Simulation summary

GGA-PBEsol predicts that the neutral V(Sn) defect (site 3 of 4) in SiSn (P3m1) (32-site supercell, μ_Sn at the Sn-rich limit) has an E_form of 1.98 eV.
r2SCAN+rVV10 gives the neutral W(Mn) defect (site 4 of 4) in W3MoMn8 (P3m1) (36-atom supercell, referenced to the pure elements) an E_form of 0.84 eV.
r²SCAN predicts that the neutral V(Ni) defect (site 2 of 5) in MoNi14Ge (P4/mmm) (32-atom supercell, referenced to the pure elements) (remark: doubtful) has an E_form of 1.13 eV.
HSE gives the neutral V(Al) defect in ZnAl2Se4 (P-42m) (56-atom supercell, referenced to the pure elements) (remark: doubtful: it includes the strain energy of another functional's geometry) an E_form of 4.57 eV.